We ran r²SCAN on Li₃O₆SbZn₂ [C2/m, #12] and found that its average volume per atom is 9.6 A^3/atom.